First-principles data

Within LAK on r²SCAN geometries, an O atom (bonded to 2 In and 1 Zn; 3.20 Å from the defect) at an O vacancy holding one H (charge -1; as H on metal; the missing O was bonded to 2 In and 1 Ga; nearest metals Ga at 1.9 Å, In at 2.0 Å, In at 3.1 Å, Zn at 3.1 Å and In at 3.8 Å) in amorphous InGaZnO₄ with a low mass density of 4.75 g cm⁻³ (remark: such values missed their lab check; a learned potential made the glass; it may ionize in a larger cell; metals trap two of the electrons, and in HSE06 such forms are almost never as stable as charge +1; the sign means little, as η is near 1) is found to have a quadrupole coupling C_Q of ¹⁷O of 3.21 MHz.

Within HSE06 on r²SCAN geometries, an O atom (bonded to 1 In and 3 Zn; 2.09 Å from the defect) at interstitial H (charge -1; as H on metal; nearest metals Ga at 1.5 Å, In at 2.3 Å, Zn at 2.5 Å, Zn at 2.5 Å and Zn at 3.1 Å) in amorphous In-Ga-Zn oxide (In:Ga:Zn = 1:1:4) (remark: such values missed their lab check; a learned potential made the glass; usually not the lowest form at this charge; includes a lasting rearrangement of the glass; the sign means little, as η is near 1) is found to have a quadrupole coupling C_Q of ¹⁷O of -2.54 MHz.

An O atom (bonded to 1 Ga and 2 Zn; 3.01 Å from the defect) at an O vacancy (charge +2; the missing O was bonded to 1 Ga and 3 Zn; nearest metals Ga at 2.1 Å, Zn at 2.4 Å, Zn at 2.4 Å, Zn at 2.6 Å and Zn at 2.9 Å) in In-Ga-Zn oxide (amorphous, 1:3:6 metal atomic ratio) was studied in r2SCAN meta-GGA (remark: such values missed their lab check; a learned potential made the glass; includes a lasting rearrangement of the glass), where its quadrupole coupling C_Q of ¹⁷O equals 4.85 MHz and its field-gradient asymmetry η equals 0.47.

An O atom (bonded to 1 Ga and 3 Zn; 3.99 Å from the defect) at an O vacancy (charge 0; the missing O was bonded to 1 In and 2 Ga; nearest metals Ga at 1.4 Å, In at 1.7 Å, Ga at 2.9 Å, Zn at 3.3 Å and Ga at 3.4 Å) in amorphous In-Ga-Zn oxide (In:Ga:Zn = 1:2:1) was studied in r2SCAN meta-GGA (remark: such values missed their lab check; a learned potential made the glass), where its quadrupole coupling C_Q of ¹⁷O equals -3.70 MHz and its field-gradient asymmetry η equals 0.37.

An O atom (bonded to 2 In and 1 Ga; 3.30 Å from the defect) at an O vacancy holding one H (charge +1; as H on metal; the missing O was bonded to 1 Ga and 2 Zn; nearest metals Ga at 1.8 Å, Zn at 2.0 Å, Zn at 2.3 Å, Zn at 2.9 Å and Zn at 3.2 Å) in In-Ga-Zn oxide (amorphous, 5:1:3 metal atomic ratio) was studied in LAK on r²SCAN geometries (remark: such values missed their lab check; a learned potential made the glass), where its quadrupole coupling C_Q of ¹⁷O equals -3.86 MHz.

Within HSE06 on r²SCAN geometries, an O atom (bonded to 4 In; 2.52 Å from the defect) at interstitial H (charge -1; as H on metal; nearest metals In at 1.9 Å, In at 1.9 Å, Ga at 2.8 Å, Ga at 2.9 Å and In at 3.2 Å) in amorphous In-Ga-Zn oxide (In:Ga:Zn = 4:2:3) (remark: such values missed their lab check; a learned potential made the glass; usually not the lowest form at this charge) is found to have a quadrupole coupling C_Q of ¹⁷O of -1.98 MHz.

An O atom (bonded to 1 In, 1 Ga and 1 Zn; 2.85 Å from the defect) at interstitial H (charge -1; as H on metal; nearest metals Ga at 1.6 Å, Zn at 2.1 Å, Zn at 3.0 Å, In at 3.2 Å and Zn at 3.3 Å) in In-Ga-Zn oxide (amorphous, 1:1:2 metal atomic ratio) was studied in r2SCAN meta-GGA (remark: such values missed their lab check; a learned potential made the glass; usually not the lowest form at this charge; includes a lasting rearrangement of the glass), where its quadrupole coupling C_Q of ¹⁷O equals 4.41 MHz and its field-gradient asymmetry η equals 0.82.

An O atom (of a hydroxyl; neighbours In at 2.24 Å (which has 5 O), In at 2.35 Å (6 O), In at 2.48 Å (4 O); H at 0.968 Å; 0.97 Å from the defect) at interstitial H (charge -1; as a hydroxyl; nearest metals In at 2.7 Å, In at 2.8 Å, In at 2.9 Å, Ga at 2.9 Å and Ga at 2.9 Å) in In-Ga-Zn oxide (amorphous, 2:1:1 metal atomic ratio) was studied in HSE06 on r²SCAN geometries (remark: such values missed their lab check; a learned potential made the glass; metals trap two of the electrons, and in HSE06 such forms are almost never as stable as charge +1; includes a lasting rearrangement of the glass), where its quadrupole coupling C_Q of ¹⁷O equals -6.18 MHz and its field-gradient asymmetry η equals 0.73.

An O atom (bonded to 3 Ga; 2.23 Å from the defect) at an O vacancy (charge +2; the missing O was bonded to 3 Ga; nearest metals Ga at 2.2 Å, Ga at 2.3 Å, Ga at 2.7 Å, Ga at 3.3 Å and Ga at 3.8 Å) in amorphous-phase Ga₂O₃ was studied in HSE06 on r²SCAN geometries (remark: such values missed their lab check; a learned potential made the glass), where its quadrupole coupling C_Q of ¹⁷O equals 7.14 MHz.

Within r2SCAN meta-GGA, an O atom (bonded to 1 In, 1 Ga and 1 Zn at 1.81 to 2.05 Å) in amorphous In-Ga-Zn oxide (In:Ga:Zn = 3:2:1) (defect-free, quenched sample 1) (remark: such values missed their lab check; a learned potential made the glass) is found to have a quadrupole coupling C_Q of ¹⁷O of 3.60 MHz and a field-gradient asymmetry η of 0.79.

Within LAK on r²SCAN geometries, an O atom (bonded to 2 Ga and 1 Zn; to 3 Ga and 1 Zn without the defect; 2.62 Å from the defect) at interstitial H (charge -1; as H on metal; nearest metals Ga at 1.6 Å, Ga at 2.5 Å, Ga at 2.8 Å, Ga at 3.0 Å and Ga at 3.3 Å) in amorphous Ga-Zn mixed oxide with a molar Ga-to-Zn ratio of 5:1 (remark: such values missed their lab check; a learned potential made the glass; usually not the lowest form at this charge) is found to have a quadrupole coupling C_Q of ¹⁷O of 4.68 MHz.

Within HSE06 on r²SCAN geometries, an O atom (bonded to 3 In; 3.47 Å from the defect) at an O vacancy holding one H (charge +1; as H on metal; the missing O was bonded to 2 In and 1 Ga; nearest metals In at 1.8 Å, In at 2.0 Å, Ga at 2.8 Å, In at 3.6 Å and Ga at 3.7 Å) in amorphous In-Ga mixed oxide with a molar In-to-Ga ratio of 1:1 (remark: such values missed their lab check; a learned potential made the glass; includes a lasting rearrangement of the glass) is found to have a quadrupole coupling C_Q of ¹⁷O of 5.67 MHz.

Within LAK on r²SCAN geometries, an O atom (bonded to 1 Ga and 2 Zn; 3.32 Å from the defect) at an O vacancy holding one H (charge -1; as H on metal; the missing O was bonded to 4 Zn; nearest metals Zn at 1.6 Å, Zn at 1.8 Å, Zn at 1.9 Å, Zn at 2.1 Å and Zn at 2.9 Å) in amorphous Ga-Zn oxide (Ga:Zn = 1:2) (remark: such values missed their lab check; a learned potential made the glass; it may ionize in a larger cell; metals trap two of the electrons, and in HSE06 such forms are almost never as stable as charge +1) is found to have a quadrupole coupling C_Q of ¹⁷O of 5.14 MHz.

An O atom (bonded to 1 In and 2 Ga; 2.92 Å from the defect) at an O vacancy holding one H (charge -1; as H on metal; the missing O was bonded to 4 Ga; nearest metals Ga at 1.7 Å, Ga at 2.0 Å, Ga at 2.2 Å, Ga at 2.2 Å and Ga at 3.3 Å) in amorphous In-Ga mixed oxide with a molar In-to-Ga ratio of 1:2 was studied in HSE06 on r²SCAN geometries (remark: such values missed their lab check; a learned potential made the glass; it may ionize in a larger cell; metals trap two of the electrons, and in HSE06 such forms are almost never as stable as charge +1), where its quadrupole coupling C_Q of ¹⁷O equals 5.53 MHz.

An O atom (bonded to 2 In and 1 Ga; 2.85 Å from the defect) at interstitial H (charge +1; as a hydroxyl; nearest metals Zn at 2.2 Å, Ga at 2.5 Å, Ga at 2.8 Å, Zn at 2.8 Å and In at 3.0 Å) in amorphous In-Ga-Zn oxide (In:Ga:Zn = 3:1:2) was studied in HSE06 on r²SCAN geometries (remark: such values missed their lab check; a learned potential made the glass), where its quadrupole coupling C_Q of ¹⁷O equals 4.50 MHz.

An O atom (bonded to 1 In and 3 Zn at 1.94 to 2.17 Å) in amorphous In-Zn mixed oxide with a molar In-to-Zn ratio of 1:2 (pristine, quenched model 2) was studied in r2SCAN meta-GGA (remark: such values missed their lab check; a learned potential made the glass), where its quadrupole coupling C_Q of ¹⁷O equals 1.52 MHz and its field-gradient asymmetry η equals 0.27.